Ag2 Bi1 O3 (Pc), neutral silver vacancy (site 1 of 4), 24-atom supercell, elemental reference states / GGA-PBEsol / ΔEf 0.83 eV
tungsten monophosphide (WP) (P-6m2), neutral carbon in an interstitial position, supercell of 36 atoms / GGA-PBE / DOS near EF (about ±0.4 eV) 0.403 states/eV per atom
InGaNAs (R3m), neutral N interstitial, under -1% of biaxial strain in the (0001) plane (on the ordered crystal's own axes), 28-atom cell, from the pure elements / GGA-PBEsol (remark: doubtful: it includes the strain energy of another functional's geometry) / ΔEf 1.94 eV
Al1 B5 N1 P5 (P31m) / GGA-PBE / electron effective mass m* 0.34 mₑ